According to PBE, NiB2S2 (P-6m2) (no spin) has a heat of formation of -0.11 eV/atom.

At the r2SCAN level, orthorhombic BaF2 shows a heat of formation of -4.16 eV/atom. When BaF2 (α) is measured, the formation enthalpy is -1208.8 kJ/mol (single crystal, 298.15 K, solution calorimetry).

At the r2SCAN level, MnScN2 (I41/amd) shows a heat of formation of -1.29 eV/atom.

At the r2SCAN+rVV10 level, Bi2Nb3Te5 (I-43m) shows a heat of formation of -0.42 eV/atom.